Simulation summary

| Compound | Symmetry | System | Theory | Paramagnet's gap by DMFT [eV] | Mass enhancement by DMFT | Electronic heat capacity coefficient γ by DMFT, per formula unit [mJ/(mol K²)] | Paramagnet's largest lasting local moment along one axis by DMFT [μB] | Largest instantaneous local moment along one axis by DMFT [μB] |
|---|---|---|---|---|---|---|---|---|
| Zn<sub>3</sub>V<sub>2</sub>N<sub>5</sub> | Cmc2<sub>1</sub>, #36 | double counting: fixed, bands: pbesol, kelvin: 600 | PBEsol+DMFT at 600 K with a fixed double counting, paramagnetic | 0.0 | 1.30 | 14.4 | 0.32 | 1.64 |